Simulation summary

The Fe_Ga–N_i pair in wurtzite gallium nitride (P6_3mc) (net charge -1, electron spin 3/2, roughly Cs local symmetry) was studied in r2SCAN on HSE06 geometries, where its total spin population on the Fe atoms equals 2.86 electrons, its total spin population on the Ga atoms equals 0.07 electrons and its total spin population on the N atoms equals 0.08 electrons.